Computed values

PET-MAD-S 1.6 (machine-learned potential) gives tetragonal ZrCu5P in P4/mmm, tetragonal a formation energy of 0.07 eV per atom.

DFT (r2SCAN) predicts that monoclinic Ga3AlSeTe2S3 in Cm, monoclinic has an energy of mixing from Ga3AlSeTe5 and Ga3AlSeS5 in the Cm structure of 47.27 meV/atom.

DFT (PBEsol) predicts that trigonal InAl3N2P2 in P3m1, trigonal (remark: without LO-TO splitting) has a highest zone-center phonon frequency of 682 cm⁻¹.

mBEEF gives monoclinic AlScIn2N4 in P2/m, monoclinic a mean electron effective mass of 0.17 electron masses.

hybrid DFT (HSE06) predicts that SrGeSb2O8 in C2/m has a computed smallest direct gap of 3.714 eV, a shear modulus (Hill average) of 35.26 GPa, a Young's modulus (Hill average) of 86.43 GPa, a Poisson's ratio (Hill average) of 0.226, a longitudinal speed of sound in a polycrystal of 4.437 km/s and a transverse speed of sound in a polycrystal of 2.641 km/s.

BLYP gives tetragonal K2MnCl4Br2 in I4/mmm, tetragonal a largest spin moment on one atom of 2.932 μB.

PET-OMAD-S (machine-learned potential) predicts that hexagonal Hf2ScN in P63/mmc, hexagonal ([11-20] axis strained uniaxially by -1.2%) has a volume of 17.0 Å³ per atom.

MACE-MPA-0 (machine-learned potential) predicts that monoclinic Mn2Fe2PdNi in P2/m, monoclinic has a volume of 12.5 Å³ per atom.